DFT results

compound, symmetry, theory, result
CdAg2SiTeS3, "Cm, monoclinic", r²SCAN, "electrons per atom (filled shells, Ag 4d) 9.9; band centre from the valence band top (filled shells, Ag 4d) -3.59 eV; electrons per atom (filled shells, Cd 4d) 10; band centre from the valence band top (filled shells, Cd 4d) -8.83 eV; electrons per atom (filled shells, Si 3p) 2.2; electrons per atom (filled shells, Te 5s) 1.8"
NbFe4Ir, F-43m, r²SCAN, "electrons per atom (filled shells, Nb 4d) 4.3; band centre from the Fermi level (filled shells, Nb 4d) -2.82 eV; electrons per atom (filled shells, Fe 3d) 6.7; band centre from the Fermi level (filled shells, Fe 3d) -2.70 eV; electrons per atom (filled shells, Ir 5d) 8.0; band centre from the Fermi level (filled shells, Ir 5d) -3.12 eV"
ZnCs2O2, "P2_1/c, monoclinic", r²SCAN, "electrons per atom (filled shells, Cs 5p) 5.9; band centre from the valence band top (filled shells, Cs 5p) -8.41 eV; electrons per atom (filled shells, Zn 3d) 9.9; band centre from the valence band top (filled shells, Zn 3d) -4.98 eV; electrons per atom (filled shells, O 2p) 5.4; band centre from the valence band top (filled shells, O 2p) -1.43 eV"
NbRhTe4, Pmn21, r2SCAN+rVV10, "electrons per atom (filled shells, Rh 4d) 8.3; band centre from the Fermi level (filled shells, Rh 4d) -3.35 eV; electrons per atom (filled shells, Nb 4d) 4.3; band centre from the Fermi level (filled shells, Nb 4d) -2.81 eV; electrons per atom (filled shells, Te 5s) 1.8; band centre from the Fermi level (filled shells, Te 5s) -11.66 eV"
D023 HfAl3, I4/mmm, r²SCAN, "electrons per atom (filled shells, Hf 5d) 3.6; band centre from the Fermi level (filled shells, Hf 5d) -2.58 eV; electrons per atom (filled shells, Al 3p) 2.1; band centre from the Fermi level (filled shells, Al 3p) -3.92 eV"
AlZn17Y, "R3m, rhombohedral", r²SCAN, "electrons per atom (filled shells, Y 4d) 3.2; band centre from the Fermi level (filled shells, Y 4d) -2.16 eV; electrons per atom (filled shells, Zn 3d) 10; band centre from the Fermi level (filled shells, Zn 3d) -7.90 eV; electrons per atom (filled shells, Al 3p) 3.2; band centre from the Fermi level (filled shells, Al 3p) -3.47 eV"
Ti4ZnGaC2, P-6m2, r²SCAN, "electrons per atom (filled shells, Ti 3d) 2.8; band centre from the Fermi level (filled shells, Ti 3d) -2.15 eV; electrons per atom (filled shells, Zn 3d) 10; band centre from the Fermi level (filled shells, Zn 3d) -6.80 eV; electrons per atom (filled shells, Ga 4s) 1.2; band centre from the Fermi level (filled shells, Ga 4s) -5.81 eV"
In2AgBa, "R3m, rhombohedral", r²SCAN, "electrons per atom (filled shells, Ba 5p) 6.0; band centre from the Fermi level (filled shells, Ba 5p) -14.04 eV; electrons per atom (filled shells, Ag 4d) 9.8; band centre from the Fermi level (filled shells, Ag 4d) -5.11 eV; electrons per atom (filled shells, In 5s) 1.4; band centre from the Fermi level (filled shells, In 5s) -5.15 eV"
GaRh2Si, "P4/mmm, tetragonal", r²SCAN, "electrons per atom (filled shells, Rh 4d) 8.4; band centre from the Fermi level (filled shells, Rh 4d) -3.52 eV; electrons per atom (filled shells, Ga 4s) 1.0; band centre from the Fermi level (filled shells, Ga 4s) -7.75 eV; electrons per atom (filled shells, Ga 4p) 2.1; band centre from the Fermi level (filled shells, Ga 4p) -4.71 eV"
C7H9BO3, "P2_1/c, monoclinic", r2SCAN+rVV10, "electrons per atom (filled shells, O 2p) 4.7; band centre from the valence band top (filled shells, O 2p) -4.67 eV"
TcPaSiH2, "Cmcm, orthorhombic", r²SCAN, "electrons per atom (filled shells, Si 3p) 2.5; band centre from the Fermi level (filled shells, Si 3p) -3.34 eV; electrons per atom (filled shells, H 1s) 0.9; band centre from the Fermi level (filled shells, H 1s) -6.18 eV"
Ru2GaAl, P4/mmm, r²SCAN, "electrons per atom (filled shells, Ru 4d) 7.5; band centre from the Fermi level (filled shells, Ru 4d) -2.12 eV; electrons per atom (filled shells, Ga 4s) 0.9; band centre from the Fermi level (filled shells, Ga 4s) -7.52 eV; electrons per atom (filled shells, Ga 4p) 2.1; band centre from the Fermi level (filled shells, Ga 4p) -3.87 eV"
Zn3Ni5, "Cmmm, orthorhombic", r²SCAN, "electrons per atom (filled shells, Ni 3d) 9.0; band centre from the Fermi level (filled shells, Ni 3d) -1.69 eV; electrons per atom (filled shells, Zn 3d) 10; band centre from the Fermi level (filled shells, Zn 3d) -7.29 eV"
PdSeICl, "P-1, triclinic", r2SCAN+rVV10, "electrons per atom (filled shells, Cl 3p) 5.4; band centre from the valence band top (filled shells, Cl 3p) -3.53 eV"
Pu3NpRb3Te8, "R-3m, rhombohedral", r2SCAN+rVV10, "electrons per atom (filled shells, Pu 5f) 5.3; band centre from the valence band top (filled shells, Pu 5f) -0.58 eV; electrons per atom (filled shells, Te 5s) 1.7; band centre from the valence band top (filled shells, Te 5s) -10.10 eV; electrons per atom (filled shells, Te 5p) 4.5; band centre from the valence band top (filled shells, Te 5p) -1.72 eV"
Ag2MgLa, "Amm2, orthorhombic", r²SCAN, "electrons per atom (filled shells, La 5d) 2.5; band centre from the Fermi level (filled shells, La 5d) -1.90 eV; electrons per atom (filled shells, La 4f) 0.2; band centre from the Fermi level (filled shells, La 4f) -1.93 eV; electrons per atom (filled shells, Ag 4d) 9.8; band centre from the Fermi level (filled shells, Ag 4d) -5.27 eV"